Computed values

| crystal | case | method | remark | ¹⁷O Fermi contact term [MHz] | smallest-magnitude principal component of the oxygen-17 hyperfine interaction [MHz] | ¹⁷O HFC tensor principal value of intermediate magnitude [MHz] | largest-magnitude principal value of the ¹⁷O hyperfine tensor [MHz] |
|---|---|---|---|---|---|---|---|
| low-density a-InGaZnO4 (ρ = 4.75 g/cm³) | O atom (neighbours Ga at 1.84 Å (which has 3 O), Zn at 1.92 Å (4 O), In at 2.08 Å (5 O); 2.85 Å from the defect) at an O vacancy (charge +1; the missing O was bonded to 2 In and 1 Ga; nearest metals In at 1.8 Å, Ga at 2.0 Å, Zn at 3.0 Å, In at 3.1 Å and Ga at 3.4 Å) | r2SCAN | not checked against measurements; a learned potential made the glass; this form is never the stable one in HSE06 | -33.2 | -20.9 | -21.3 | -57.2 |